First-principles data

Q: What does rev-vdW-DF2 give for the band of the Si-O stretch of O bonded to Hf and Si (one mode per cell) at the reacting site after the step O-H* + Hf(MeCp)2Me(OMe) → O-Hf(MeCp)2Me* + MeOH on α-cristobalite SiO2(101) surface with 4.9 single silanol groups per nm² (cell area 1.6 nm²) (remark: not checked against measurements; the product may have lower forms)?
A: The infrared intensity (per cell, field normal to the surface) is 340 km/mol.